First-principles data

Q: What does r²SCAN give for Sr5In2Ga in Pbam?
A: The 5s orbital population per In atom (occupied states) is 1.7, the E_F-referenced center of mass of the occupied In 5s partial DOS is -5.07 eV, the 5p orbital population per In atom (occupied states) is 3.1, the E_F-referenced center of mass of the occupied In 5p partial DOS is -0.97 eV, the 4s orbital population per Ga atom (occupied states) is 1.7 and the E_F-referenced center of mass of the occupied Ga 4s partial DOS is -5.73 eV.

Task: estimate the r²SCAN result for ordered V₃In₀.₂₅Al₀.₇₅ in Pmmm.
Answer: 3p orbital population per Al atom (occupied states) 2.7 and E_F-referenced center of mass of the occupied Al 3p partial DOS -2.62 eV

Task: estimate the r²SCAN result for Ba₃Ga₈ in Immm.
Answer: 5p orbital population per Ba atom (occupied states) 5.9, E_F-referenced center of mass of the occupied Ba 5p partial DOS -13.61 eV, 4s orbital population per Ga atom (occupied states) 1.2, E_F-referenced center of mass of the occupied Ga 4s partial DOS -6.21 eV, 4p orbital population per Ga atom (occupied states) 2.4 and E_F-referenced center of mass of the occupied Ga 4p partial DOS -2.55 eV

Task: estimate the r²SCAN+rVV10 result for TlYBr₄ in C2/m.
Answer: 6s orbital population per Tl atom (occupied states) 2.0, DOS-weighted average of E − E_VBM over occupied Tl 6s states -3.44 eV, 6p orbital population per Tl atom (occupied states) 0.8, 4d orbital population per Y atom (occupied states) 1.6, 4p orbital population per Br atom (occupied states) 5.4 and DOS-weighted average of E − E_VBM over occupied Br 4p states -1.93 eV

Q: What does r²SCAN give for TlPb₂NpO₈ in Cmmm?
A: The 2p orbital population per O atom (occupied states) is 4.7 and the E_F-referenced center of mass of the occupied O 2p partial DOS is -3.45 eV.

Q: What does r²SCAN give for Li2CrTiSe4 in P2/m?
A: The 3d orbital population per Cr atom (occupied states) is 4.7, the E_F-referenced center of mass of the occupied Cr 3d partial DOS is -2.84 eV, the 3d orbital population per Ti atom (occupied states) is 2.7, the E_F-referenced center of mass of the occupied Ti 3d partial DOS is -2.63 eV, the 4p orbital population per Se atom (occupied states) is 4.9 and the E_F-referenced center of mass of the occupied Se 4p partial DOS is -3.58 eV.

Q: What does r²SCAN+U give for Co2TeO3 in C2/c?
A: The 3d orbital population per Co atom (occupied states) is 7.2, the DOS-weighted average of E − E_VBM over occupied Co 3d states is -4.29 eV, the 5s orbital population per Te atom (occupied states) is 1.6, the DOS-weighted average of E − E_VBM over occupied Te 5s states is -11.08 eV, the 5p orbital population per Te atom (occupied states) is 3.0 and the DOS-weighted average of E − E_VBM over occupied Te 5p states is -3.90 eV.

Q: What does r²SCAN+U give for Bi₄CoFe₃O₈(AsO₄)₄ in P-1?
A: The 6s orbital population per Bi atom (occupied states) is 1.6, the E_F-referenced center of mass of the occupied Bi 6s partial DOS is -8.54 eV, the 6p orbital population per Bi atom (occupied states) is 1.2, the E_F-referenced center of mass of the occupied Bi 6p partial DOS is -4.22 eV, the 3d orbital population per Co atom (occupied states) is 6.9 and the E_F-referenced center of mass of the occupied Co 3d partial DOS is -4.40 eV.

Q: What does r²SCAN give for D03-type V₃Al?
A: The 3d orbital population per V atom (occupied states) is 3.9, the DOS-weighted average of E − E_VBM over occupied V 3d states is -1.37 eV, the 3p orbital population per Al atom (occupied states) is 2.7 and the DOS-weighted average of E − E_VBM over occupied Al 3p states is -2.44 eV.

Task: estimate the r²SCAN+U result for Ca2Fe(BO3)2 in C2/m.
Answer: 3d orbital population per Fe atom (occupied states) 6.2, DOS-weighted average of E − E_VBM over occupied Fe 3d states -3.41 eV, 2p orbital population per B atom (occupied states) 1.1, DOS-weighted average of E − E_VBM over occupied B 2p states -6.15 eV, 2p orbital population per O atom (occupied states) 5.1 and DOS-weighted average of E − E_VBM over occupied O 2p states -4.41 eV

Q: What does r²SCAN+U give for BaV2F6 in P-31m?
A: The 5p orbital population per Ba atom (occupied states) is 5.9, the DOS-weighted average of E − E_VBM over occupied Ba 5p states is -13.14 eV, the 3d orbital population per V atom (occupied states) is 3.4, the DOS-weighted average of E − E_VBM over occupied V 3d states is -0.74 eV, the 2p orbital population per F atom (occupied states) is 5.7 and the DOS-weighted average of E − E_VBM over occupied F 2p states is -6.16 eV.

Q: What does r²SCAN give for La₃Ni₂In₃ in P-62m?
A: The 5s orbital population per In atom (occupied states) is 1.2, the E_F-referenced center of mass of the occupied In 5s partial DOS is -5.37 eV, the 5p orbital population per In atom (occupied states) is 2.0 and the E_F-referenced center of mass of the occupied In 5p partial DOS is -1.89 eV.

Task: estimate the r²SCAN result for gadolinium aluminum garnet (Gd₃Al₅O₁₂).
Answer: 5d orbital population per Gd atom (occupied states) 1.2, DOS-weighted average of E − E_VBM over occupied Gd 5d states -2.41 eV, 4f orbital population per Gd atom (occupied states) 7.1, DOS-weighted average of E − E_VBM over occupied Gd 4f states -1.76 eV, 3p orbital population per Al atom (occupied states) 0.7 and DOS-weighted average of E − E_VBM over occupied Al 3p states -3.18 eV

Task: estimate the r²SCAN result for La₄CoZn₃ in P4/mmm.
Answer: 5d orbital population per La atom (occupied states) 2.6, E_F-referenced center of mass of the occupied La 5d partial DOS -1.62 eV, 4f orbital population per La atom (occupied states) 0.2, E_F-referenced center of mass of the occupied La 4f partial DOS -0.98 eV, 3d orbital population per Co atom (occupied states) 7.7 and E_F-referenced center of mass of the occupied Co 3d partial DOS -1.91 eV

Task: estimate the r²SCAN+rVV10 result for C9H12Cl2CuN4 in P-1.
Answer: 3d orbital population per Cu atom (occupied states) 9.3, DOS-weighted average of E − E_VBM over occupied Cu 3d states -2.17 eV, 2p orbital population per C atom (occupied states) 2.8, DOS-weighted average of E − E_VBM over occupied C 2p states -4.95 eV, 2p orbital population per N atom (occupied states) 3.3 and DOS-weighted average of E − E_VBM over occupied N 2p states -5.64 eV

Q: What does r²SCAN give for La₅RhZn₄ in P4/mmm?
A: The 5d orbital population per La atom (occupied states) is 2.5, the E_F-referenced center of mass of the occupied La 5d partial DOS is -1.72 eV, the 4f orbital population per La atom (occupied states) is 0.2, the E_F-referenced center of mass of the occupied La 4f partial DOS is -1.17 eV, the 4d orbital population per Rh atom (occupied states) is 8.4 and the E_F-referenced center of mass of the occupied Rh 4d partial DOS is -2.21 eV.

Q: What does r²SCAN give for Hf₂Fe in Fd-3m?
A: The 5d orbital population per Hf atom (occupied states) is 3.1, the E_F-referenced center of mass of the occupied Hf 5d partial DOS is -1.92 eV, the 3d orbital population per Fe atom (occupied states) is 6.8 and the E_F-referenced center of mass of the occupied Fe 3d partial DOS is -2.19 eV.

Task: estimate the r²SCAN+rVV10 result for Na₃AsSe₄ in I-43m.
Answer: 4s orbital population per As atom (occupied states) 1.5, DOS-weighted average of E − E_VBM over occupied As 4s states -12.37 eV, 4p orbital population per As atom (occupied states) 2.9, 4p orbital population per Se atom (occupied states) 4.7 and DOS-weighted average of E − E_VBM over occupied Se 4p states -1.93 eV

Task: estimate the r²SCAN result for Sc2Co2Sn in Immm.
Answer: 5p orbital population per Sn atom (occupied states) 3.3 and E_F-referenced center of mass of the occupied Sn 5p partial DOS -3.10 eV

Task: estimate the r²SCAN result for Cu2Au8Zn3 in Cmmm.
Answer: 3d orbital population per Cu atom (occupied states) 9.8, E_F-referenced center of mass of the occupied Cu 3d partial DOS -2.54 eV, 5d orbital population per Au atom (occupied states) 9.8, E_F-referenced center of mass of the occupied Au 5d partial DOS -4.63 eV, 3d orbital population per Zn atom (occupied states) 10 and E_F-referenced center of mass of the occupied Zn 3d partial DOS -7.79 eV

Q: What does r²SCAN give for Sc₂Pd₃Au₃ in R32?
A: The 3d orbital population per Sc atom (occupied states) is 1.8, the E_F-referenced center of mass of the occupied Sc 3d partial DOS is -2.59 eV, the 4d orbital population per Pd atom (occupied states) is 9.4, the E_F-referenced center of mass of the occupied Pd 4d partial DOS is -2.88 eV, the 5d orbital population per Au atom (occupied states) is 9.7 and the E_F-referenced center of mass of the occupied Au 5d partial DOS is -4.75 eV.

Q: What does r²SCAN give for Sc₂Au₆In in C2/m?
A: The 5p orbital population per In atom (occupied states) is 2.6 and the E_F-referenced center of mass of the occupied In 5p partial DOS is -3.77 eV.

Q: What does r²SCAN give for K₂Bi(CO₃)(PO₄) in P2₁/m?
A: The 2p orbital population per C atom (occupied states) is 1.4, the DOS-weighted average of E − E_VBM over occupied C 2p states is -5.85 eV, the 3p orbital population per P atom (occupied states) is 1.1, the DOS-weighted average of E − E_VBM over occupied P 3p states is -4.84 eV, the 2p orbital population per O atom (occupied states) is 5.0 and the DOS-weighted average of E − E_VBM over occupied O 2p states is -2.85 eV.

Q: What does r²SCAN give for K3NO4 in Pnma?
A: The 3p orbital population per K atom (occupied states) is 6.0, the DOS-weighted average of E − E_VBM over occupied K 3p states is -12.43 eV, the 2p orbital population per N atom (occupied states) is 1.6, the DOS-weighted average of E − E_VBM over occupied N 2p states is -7.00 eV, the 2p orbital population per O atom (occupied states) is 4.7 and the DOS-weighted average of E − E_VBM over occupied O 2p states is -2.00 eV.